First-principles data

According to PBEsol, the triclinic AuCuSn₃ (100) surface (P1̄, triclinic) (7.7-Å-thick slab) has a γ_surf of 0.62 J/m².
At the optB88-vdW level, the cubic TiSe₂ (001) surface (Fd3̄m, cubic) (12.6-Å-thick slab) (remark: doubtful: it includes the strain energy of another functional's geometry) shows a γ_surf of 0.53 J/m².
At the PBEsol level, the orthorhombic FeCo₅Al₆ (010) surface (Cmmm, orthorhombic) (6.0-Å-thick slab) shows a density of electronic states g(E) within roughly 0.2 eV on either side of the Fermi level of 1.035 states/eV per atom, a spin polarisation of the electronic states near the Fermi level of -47.03 % and a largest local magnetic moment (spin contribution) of 1.569 μ_B.
At the r2SCAN level, orthorhombic Mg₂GeO₄ (Fddd, orthorhombic) shows an average electron effective mass of 0.35 m_0.
According to PBEsol, SnGe2Si5 (P-42m) (remark: doubtful: the gap is so narrow that the bands may be crossed or inverted) has a computed band gap of 0.05 eV.
According to r2SCAN+D3(BJ), trigonal BeSe (P3̄m1, trigonal) has an average electron effective mass of 0.48 m_0.
At the r2SCAN+rVV10 level, monoclinic Sb₃As₅Se₁₂ (Pm, monoclinic) (remark: doubtful: it includes the strain energy of another functional's geometry) shows an E_f of -0.16 eV/atom.
According to PET-MAD-S 1.6+D3(BJ) (machine-learned potential), monoclinic ordered GaTe₀.₅S₀.₅ (P2/m, monoclinic) has a mean atomic volume of 25.8 Å³ per atom.
According to vdW-DF2, a neutral Au antisite on the As site in hexagonal SrAuAs (P6̄m2, hexagonal) (24-site supercell, all Δμ = 0 relative to the elemental phases) (remark: doubtful: it includes the strain energy of another functional's geometry) has a formation energy of 0.86 eV.
At the PBEsol level, cubic MgScRhPd (F4̄3m, cubic) shows a B_0 of 129 GPa.
At the MACE-MPA-0 (machine-learned potential) level, the (110) surface of Sc2ZnN (Cmcm) (9.3 Å film) shows a γ_surf of 1.62 J/m².
According to PET-MAD-S 1.6 (machine-learned potential), Zr2TaSiC4 (P3m1) has a B_0 of 171 GPa.
At the r2SCAN level, a neutral vacant O site in cubic Cu₆SnO₈ (Fm3̄m, cubic) (30-site supercell, all Δμ = 0 relative to the elemental phases) shows a formation energy of 2.23 eV.
According to PBEsol, tetragonal Ba₂La₂Zr₃TiN₁₀ (I4mm, tetragonal) has an E_f of -1.25 eV/atom.
According to PET-OMat-S (machine-learned potential), the hexagonal NiSn₃ (0001) surface (P6₃/m, hexagonal) (7.9-Å-thick slab) has a γ_surf of 0.45 J/m².
According to PET-OMat-S (machine-learned potential), orthorhombic NiPtAl (Pnma, orthorhombic) has an E_f of -0.71 eV/atom.